DFT results

According to r²SCAN, tetragonal Na4CaTeI4 in I4/mmm has a formation energy from the elements of -1.55 eV atom⁻¹.
According to r²SCAN, La2YCuO5 in P21/m has a D_calc of 5.79 g cm⁻³, an energy relative to competing phases of 50 meV/atom and a cohesion energy of 6.51 eV atom⁻¹.
At the r²SCAN level, monoclinic LaYIrO5 in C2/m shows an atomic volume of 14.0 Å³ per atom.
According to AFQMC on cohesion (with the RPA's size correction), trigonal CaZn2F6 in P-31m has an E_coh (AFQMC) of 4.20 eV atom⁻¹ and a fraction of the cohesive energy due to electron correlation of 25 %.
At the r²SCAN level, the (3 1 0) face of orthorhombic Bi2Fe2O7 in Ima2 shows a surface energy σ of 0.89 J m-2.
At the r²SCAN level, tetragonal Mn3Ni14Be8Si3 in P4/mmm (remark: the magnetic order is undecided) shows a maximum local magnetic moment of 3.51 μB, a magnetization of 0.63 T, an abs(P(EF)) of 11 % and an energy gain of the FM state over the most stable alternative spin configuration of 0.0 meV per magnetic atom.
According to diffusion Monte Carlo on cohesion (with LDA's fixed nodes), rhombohedral BeB12N2 in R-3m has a DMC cohesive energy of 6.17 eV atom⁻¹.
At the r²SCAN level, monoclinic W2RuSi3 in P21 shows a formation energy from the elements of -0.27 eV atom⁻¹.
At the r2SCAN+rVV10 level, orthorhombic SnIr2O6 in Pmma shows a D_calc of 10.04 g cm⁻³, an energy relative to competing phases of 23 meV/atom, a cohesion energy of 5.26 eV atom⁻¹ and a density of states at the Fermi level of 0.33 per eV per atom.
According to r2SCAN+rVV10, ScCr3As3 in C2/m has a D_calc of 5.86 g cm⁻³, an energy relative to competing phases of 61 meV/atom, a cohesion energy of 4.15 eV atom⁻¹ and a density of states at the Fermi level of 0.39 per eV per atom.
At the r²SCAN level, CaAl2O4-II shows a shear modulus G of 49 GPa and a Young's modulus of 124 GPa.
At the r²SCAN level, orthorhombic MnPd4B in Cmmm shows a D_calc of 9.57 g cm⁻³, an energy relative to competing phases of 101 meV/atom, a cohesion energy of 4.61 eV atom⁻¹ and a density of states at the Fermi level of 0.17 per eV per atom.
According to PBEsol+DMFT at 600 K with a fixed double counting, Cr6Ga3CN2 in P63/mcm (double counting: fixed, bands: pbesol, kelvin: 600) has a magnetic-ion contribution to the states at the poorer edge of the DMFT gap (0 if there is no gap or a wide band sets it) of 0.00 %.
At the r2SCAN+rVV10 level, triclinic AuRuF7 in P-1 shows an atomic volume of 13.9 Å³ per atom.
According to r²SCAN, the (1 1 1) face of orthorhombic MnPdPt in Pmmm has a surface energy σ of 1.89 J m-2.
At the r²SCAN level, orthorhombic BaCoTe3 in Pnma shows a magnetic moment of 0.00 μB per atom.